Task: estimate the DFT (PBEsol) result for In1 Ru2 Zr1 (Fm-3m).
Answer: formation energy -0.36 eV per atom